DFT results

Crystal	Case	Functional	Remark	Isotropic ¹⁷⁷Hf hyperfine coupling a [MHz]	Axial ¹⁷⁷Hf hyperfine coupling b (A∥ = a + 2b) [MHz]
baddeleyite-type HfO2	lanthanum incorporated on the hafnium sublattice paired with lithium at an interstitial site, charge +1, spin 1/2, about C1 symmetry, nucleus: Hf with 7 O at 1.99 to 2.26 Å, 2.23 Å from the atom with the most spin	r2SCAN on HSE06 geometries	the isotropic part lacks core polarization	-17.4	-0.79